Simulation summary

At the PBEsol on r2SCAN geometries level, hafnium diffusing by the vacancy mechanism in tungsten (Pm-3n) (substituting for W, as a complex with a vacant W site) (remark: not checked against measurements) shows a migration barrier E$_{m}$ (∥ [100]) of 3.53 eV, an E$_{m}$ (3D), upper bound of 3.77 eV, an E$_{saddle}$,max (solute hops) − E$_{min}$ (solute–vacancy pair) of 0.34 eV and a solute–vacancy binding energy (positive = attractive) of 0.57 eV.
At the r2SCAN level, an O atom (bonded to 2 In, 1 Ga and 1 Zn; 2.87 Å from the defect) at an O vacancy (charge 0; the missing O was bonded to 1 In and 2 Ga; nearest metals In at 1.5 Å, Ga at 1.6 Å, Ga at 2.4 Å, Zn at 2.7 Å and In at 3.4 Å) in amorphous In-Ga-Zn-O (In:Ga:Zn = 3:1:1) (remark: not checked against measurements; a learned potential made the glass; with the core hole its sign may differ) shows an O 1s binding energy shift in the initial-state approximation, relative to the O mean in the pristine film of 0.41 eV and an initial-state O 1s core-level binding energy shift relative to the same atom in the defect-free structure of 0.04 eV.
According to rev-vdW-DF2, CHOH adsorbed on the ZrAl$_{3}$(110) surface, D0₂₃ structure, Al-terminated (remark: this method missed its lab check) has a formation energy w.r.t. CH$_{4}$(g) + H$_{2}$O(g) + H$_{2}$(g) of 1.61 eV.
At the HSE06 level, a vacancy–titanium defect pair (V$_{\mathrm{C}}$–Ti$_{\mathrm{Si}}$) in 4H-silicon carbide (most favourable atomic arrangement for each defect charge) (remark: the spin is unsure; not checked against measurements) shows an E(+1/0) - E$_{VBM}$ of 1.32 eV, a rate of change with pressure of E$_{T}$ − E$_{V}$ for the (+1/0) level of -3 meV/GPa and a pressure coefficient of the energy separation from the (+1/0) level up to the CBM of 6 meV/GPa.
At the r2SCAN+rVV10 level, a 3-atom bismuth cluster supported on clean CoSi$_{2}$(111) with Si-Co-Si trilayer termination (non-reacted adsorption configuration) (remark: this method missed its lab check; a larger cell may hold a lower, longer shape) shows an energy of the heaped or upright form relative to the flat-lying form of 2.22 eV.
At the LAK on r2SCAN geometries level, an O atom (bonded to 4 Zn; 3.28 Å from the defect) at an O vacancy with one H 2.4 Å away (charge -1; as H on metal; the missing O was bonded to 2 In, 1 Ga and 1 Zn; the metals nearest to the vacant site are In at 1.7 Å, Ga at 1.9 Å, Zn at 2.3 Å, In at 2.6 Å and Zn at 3.4 Å) in amorphous In-Ga-Zn oxide (In:Ga:Zn = 1:3:6) (remark: such values missed their lab check; a learned potential made the glass; it may ionize in a larger cell; metals trap two of the electrons, and in HSE06 such forms are almost never as stable as charge +1) shows a nuclear quadrupole coupling constant C_Q of ¹⁷O of -1.71 MHz.
According to PBEsol, the band of the Al-C stretch of CH3 bonded to Al (one mode per cell) at the reacting site after the step SiMe3* → SiMe2* + Me* (earlier: SiMe3(NMe2) dissociates at its bond to NMe2) on bare Al(111) (1.1 nm² cell) (remark: the product may have lower forms) has an avg. bond length (stretching bonds) of 1.987 Å.
According to RPBE//rev-vdW-DF2, the dissociation of Al(N(CH$_{3}$)$_{2}$)2Cl* into Al(N(CH$_{3}$)$_{2}$)2* and Cl* on Al/Ru-terminated RuAl(110) (remark: this method puts whole depositions too far uphill) has a reaction energy E$_{rxn}$, non-interacting separate adsorbates of 0.56 eV.